[r2SCAN] Mo substituting for Ru at the coincidence interface of RuAl(110) with Si-terminated 3C-SiC(111), substituting for Ru 1.1 Å from the interface plane, one solute atom per 1.64 nm², matched at 13:20 surface cells, rotated by 16.1°, SiC strained by 0.8% and -1.3% (remark: not checked against measurements; an idealized interface, with no sites tried inside the SiC; the host has moments that may be an artifact): bulk-to-segregation-site energy difference for the solute, substitutional in bulk RuAl as reference (negative = exothermic segregation) = 0.04 eV
[r2SCAN] Ni_Al substitutional defect at the Σ9 (221)[1-10] symmetric tilt GB in RuAl (CsCl type), substituting on the most compressed Al site, one solute atom per 0.80 nm² (remark: not checked against measurements): bulk-to-segregation-site energy difference for the solute, substitutional in bulk RuAl as reference (negative = exothermic segregation) = -0.20 eV